With RPBE, we obtain for the (11-21)[1-100] symmetric tilt grain boundary in hcp Ru (pulled along its normal at 0 K with the lateral lattice held, 40-site bicrystal 4.7 Å across at its narrowest with boundaries 13 Å apart) (remark: not checked against measurements) a relative change in ideal tensile strength versus bulk loaded along the same direction in the primitive cell of -25.1 %.